Calculated properties

WC predicts that Li<sub>Mg</sub> in MgW<sub>2</sub>O<sub>6</sub> (Pmn2<sub>1</sub>, No. 31) (1 out of 4) has a D(E) averaged from about 0.4 eV below to about 0.4 eV above E<sub>F</sub> of 0.296 states/eV per atom. HSE06 gives As<sub>Si</sub> in wurtzite-stannite copper zinc silicon selenide (1 out of 4) (remark: doubtful: a hybrid seldom loses a moment, so this one has probably kept a false state from its start) a computed max. energy gap near E<sub>F</sub> of 1.227 eV, a computed E<sub>LUMO</sub> − E<sub>HOMO</sub> of 0.000 eV, a total spin moment m<sub>s</sub> of the cell of 0.000 μB and a highest spin magnetic moment among all atomic sites of 0.000 μB. Experimentally, undoped Cu2ZnSiSe4 (wurtz-stannite, Pmn21) has a band gap of 2.2 eV (300 K, indirect). r2SCAN predicts that Ag4Cu (R-3m) has a D(E) averaged from about 0.2 eV below to about 0.2 eV above E<sub>F</sub> of 0.268 states/eV per atom. HSE06 gives neutral V<sub>S</sub> (next to 3 Cr and 1 In) in AuInCr<sub>4</sub>S<sub>8</sub> (F-43m, No. 216) (28 atoms per supercell) a computed max. energy gap near E<sub>F</sub> of 1.141 eV, a computed E<sub>LUMO</sub> − E<sub>HOMO</sub> of 1.141 eV, a total spin moment m<sub>s</sub> of the cell of 24 μB and a highest spin magnetic moment among all atomic sites of 3.055 μB. LDA predicts that RuPb<sub>3</sub>O<sub>6</sub> (Cmc2<sub>1</sub>, No. 36) has a highest spin magnetic moment among all atomic sites of 0.965 μB. PBEsol predicts that a neutral Sc interstitial in Sc6PtTe2 (P31m) (27-atom cell) has a D(E) averaged from about 0.4 eV below to about 0.4 eV above E<sub>F</sub> of 1.000 states/eV per atom. r2SCAN gives a (0001) film of Fe2Co3 (about 8 Å thick ({111} on the underlying cubic axes), with Mn for the outermost Co) a work function φ of 3.55 eV. PBEsol predicts that the (101) face of tetragonal diiron boride (I4/mcm, No. 140) (thickness t = 4.8 Å) has a surface energy γ of 3.11 J/m2.